Within PET-OMat, on slabs that it relaxed and DFT didn't, Li2MoN2 [P6_3/mmc] is found to have a ⟨γ⟩_Wulff (MLIP-only slab relaxation) of 0.19 J/m^2, a Wulff area fraction of the predominant crystal form, from slabs optimized solely with a machine-learned interatomic potential of 91 %, an equilibrium crystal shape (ECS) flatness with MLFF-only slab relaxation of 18.12, an elongation ratio of the Wulff construction (ML-potential-relaxed slabs, no DFT relaxation) of 1 and a Wulff shape sphericity from slabs relaxed only with a machine-learned potential of 0.32.
Within PET-OMat, on slabs that it relaxed and DFT didn't, RbBiCo2O6 [R-3] is found to have a ⟨γ⟩_Wulff (MLIP-only slab relaxation) of 0.48 J/m^2, a Wulff area fraction of the predominant crystal form, from slabs optimized solely with a machine-learned interatomic potential of 38 %, an equilibrium crystal shape (ECS) flatness with MLFF-only slab relaxation of 1.94, an elongation ratio of the Wulff construction (ML-potential-relaxed slabs, no DFT relaxation) of 1 and a Wulff shape sphericity from slabs relaxed only with a machine-learned potential of 0.87.
Within PET-OMat, on slabs that it relaxed and DFT didn't, GdOCl [P-6m2] (face: (0 0 1)) is found to have a ⟨γ⟩_Wulff (MLIP-only slab relaxation) of 0.27 J/m^2, a Wulff area fraction of the predominant crystal form, from slabs optimized solely with a machine-learned interatomic potential of 66 %, an equilibrium crystal shape (ECS) flatness with MLFF-only slab relaxation of 4.4, an elongation ratio of the Wulff construction (ML-potential-relaxed slabs, no DFT relaxation) of 1, a Wulff shape sphericity from slabs relaxed only with a machine-learned potential of 0.66 and a {001} area fraction of the Wulff shape (slabs relaxed by MLIP only) of 66 %.
zinc hexafluorogermanate [R-3] was studied in PET-OMat, on slabs that it relaxed and DFT didn't, where its ⟨γ⟩_Wulff (MLIP-only slab relaxation) equals 0.31 J/m^2, its Wulff area fraction of the predominant crystal form, from slabs optimized solely with a machine-learned interatomic potential equals 98 %, its equilibrium crystal shape (ECS) flatness with MLFF-only slab relaxation equals 1, its elongation ratio of the Wulff construction (ML-potential-relaxed slabs, no DFT relaxation) equals 1.08 and its Wulff shape sphericity from slabs relaxed only with a machine-learned potential equals 0.81.
Within PET-OMat, on slabs that it relaxed and DFT didn't, AcOSe [Cmce] is found to have a ⟨γ⟩_Wulff (MLIP-only slab relaxation) of 0.50 J/m^2, a Wulff area fraction of the predominant crystal form, from slabs optimized solely with a machine-learned interatomic potential of 69 %, an equilibrium crystal shape (ECS) flatness with MLFF-only slab relaxation of 1.45, an elongation ratio of the Wulff construction (ML-potential-relaxed slabs, no DFT relaxation) of 1.01 and a Wulff shape sphericity from slabs relaxed only with a machine-learned potential of 0.90.
BaScGe [I4/mmm] was studied in PET-OMat, on slabs that it relaxed and DFT didn't, where its ⟨γ⟩_Wulff (MLIP-only slab relaxation) equals 0.22 J/m^2, its Wulff area fraction of the predominant crystal form, from slabs optimized solely with a machine-learned interatomic potential equals 77 %, its equilibrium crystal shape (ECS) flatness with MLFF-only slab relaxation equals 6.44, its elongation ratio of the Wulff construction (ML-potential-relaxed slabs, no DFT relaxation) equals 1 and its Wulff shape sphericity from slabs relaxed only with a machine-learned potential equals 0.54.